DFT results

formula	symmetry	case	theory	remark	result
MgSiO₃ perovskite	-	-	PBEsol	-	lowest q = 0 optical phonon frequency ν_opt (minus sign if imaginary) 173.3 cm^-1
Sn3CdSSe3	R3m	on the lattice of Pb3CdSSe3	MS1	doubtful: a control may not isolate what it is meant to, or may not be quite as described	calculated electronic band gap 0.53 eV
K1 S2 Sb1	P-3m1	-	LDA	-	V/N 24.6 Å3/atom
S3 Se3 Sn2 Ti1	P3m1	in the ZrSn₂S₃Se₃ lattice	r2SCAN+D3(BJ)	-	mean nearest-neighbor separation 2.592 Å; mean bond length between the Ti site and its 6 nearest neighbours 2.548 Å
Mg1 Ni2 Ta1	P4/mmm	-	PBEsol	-	average DOS within approximately ±0.2 eV of the Fermi level 0.575 states/eV per atom; average v_F 3.856 10⁵ m/s; arithmetic mean of the Voigt and Reuss shear moduli 53.67 GPa; Hill Young's modulus E_H 139.3 GPa; C11 180.2 GPa; C12 110.9 GPa
BaFeRhP2	I-4m2	-0.5% uniaxial strain along [001]	HSE06	-	V/N 18.5 Å3/atom
At3 Ca5 Sb3 Sr1	Cm	at a pressure of 6 GPa	r2SCAN	-	static ε_r 10.7
As1 Br3 Cd1 Cl3 Rb1	P1	-	PBEsol	-	Debye temperature (elastic) 128.6 K
Hf1 S6 Ti1 Zr1	P3m1	under uniaxial strain of +1.5% in the [11-20] direction, other dimensions fixed	HISS	doubtful: the cells may differ in a second way, such as a distortion that only some of them made, so their differences needn't come from the stated change	calculated smallest direct gap 1.641 eV
Mo1 Pd4	R-3m	+0.75% biaxial strain parallel to (0001)	MEAM (force field)	-	lowest q = 0 optical phonon frequency ν_opt (minus sign if imaginary) 60.02 cm^-1
HgAl2	Fm-3m	on the lattice of AuAl2	vdW-DF	-	average DOS within approximately ±0.2 eV of the Fermi level 0.246 states/eV per atom; average v_F 10.56 10⁵ m/s
Bi1 Mn4 Rh4 Sb3	P-43m	-	SevenNet-l3i5 (machine-learned potential)	-	V/N 19.4 Å3/atom
Ni2 Si3	I4/mmm	-	PET-OMat-S (machine-learned potential)	-	lowest q = 0 optical phonon frequency ν_opt (minus sign if imaginary) 125.8 cm^-1
Ba2CuAl7	P-4m2	-	r2SCAN	-	E_form -0.24 eV per atom
Cd1 Pb1 Sb4 Sn2	I-4	+0.8% biaxial strain parallel to (001)	rev-vdW-DF2	-	average DOS within approximately ±0.2 eV of the Fermi level 0.399 states/eV per atom
CdSn2ZnTe4	C2/m	-	LDA	-	average DOS within approximately ±0.2 eV of the Fermi level 0.285 states/eV per atom
BaMgBiF	P4/nmm	-	PBEsol	doubtful	direction-averaged optical dielectric constant 8.748; orientationally averaged refractive index in the long-wavelength limit 2.958
Ta2AlC MAX phase	P63/mmc	-	r2SCAN	-	lowest q = 0 optical phonon frequency ν_opt (minus sign if imaginary) 65.50 cm^-1
Ge8 Pb3 Sn1	Pmm2	-	HSEsol	-	calculated electronic band gap 0.00 eV
C1 Mn2	I4/mcm	-	PET-OMat-S (machine-learned potential)	-	V/N 8.6 Å3/atom
Gd3 O1 Sc1	Pm-3m	+1.2% biaxial strain parallel to (001)	PBEsol+SOC	not the ground state	calculated electronic band gap 0.00 eV
C1 Ir1	P6₃/mmc	in the IrB lattice	r2SCAN	doubtful; without LO-TO splitting	highest optical phonon frequency at Γ 84 cm^-1
Ag4SrAs2	R-3m	-	PBEsol	-	E_form -0.33 eV per atom
Ag2 Ru1 Sc2	I4/mmm	-	HSE06	-	average DOS within approximately ±0.4 eV of the Fermi level 0.355 states/eV per atom